Simulation summary

pristine Ta(110), ordered monolayer of the alkyne C20H38 (R-C≡CH → RCC* + ½ H2, R = octadecyl) / BEEF-vdW on rev-vdW-DF2 geometries (remark: not checked against measurements; a small difference, which magnifies errors) / reaction energy per additional molecule as coverage goes from 3.72 to 4.35 nm⁻² (negative if favourable): -5.1 eV / reaction energy per additional molecule as coverage goes from 4.35 to 5.21 nm⁻² (negative if favourable): -3.4 eV
gaseous La(NHMe)3, name: tris(methylamido)lanthanum / PBE0-D3(BJ)//ωB97X-D3(BJ) (remark: not checked against measurements) / vertical ionisation energy (VIE): 7.00 eV / adiabatic ionisation energy to the rearranged cation: 6.79 eV / adiabatic electron affinity (EA_a): 0.23 eV / vertical electron detachment energy of the anion: 0.36 eV